Calculated properties

formula	system	theory	remark	partial charge of the attacked hafnium from Bader analysis [e]	Bader charge q(N) of the leaving atom [e]	net Bader charge on the reacting molecule's attacking H [e]	Bader effective charge of the H atom that undergoes transfer [e]
amorphous Hf2Si2O5N2	reaction Hf-N + H2 → Hf-H + H-N of one molecule with one Hf-N bond, at one 2.22 Å bond picked as typical, with the attacked Hf bonded to 3 O and 4 N, and the leaving N to 4 Hf at angles of 94°, 112° and 113° to the bond, at the transition state	r2SCAN+rVV10	a learned potential made the glass; other bonds change too; the attacked bond doesn't fully break	2.53	-1.58	-0.55	0.39